CsLiCl2 (P4/nmm) by DD-RSH-CAM with spin-orbit coupling → calculated energy band gap 8.72 eV
CsCdPO4 (P31c) by r2SCAN+rVV10 → calculated energy band gap 3.76 eV
Ge2ON2 (Cmc21) by HSE → calculated energy band gap 4.45 eV
TlBe2F5 (P321) by r²SCAN → calculated energy band gap 5.12 eV
MgLi2Cl4 (Imma) by HSE → calculated energy band gap 6.88 eV
Cs2GeI4 (Fmm2) by HSE → calculated energy band gap 1.44 eV
TlSbO3 (R-3) by HSE → calculated energy band gap 3.27 eV
SnGaAgS4 (I-4) by DD-RSH-CAM with spin-orbit coupling → calculated energy band gap 3.00 eV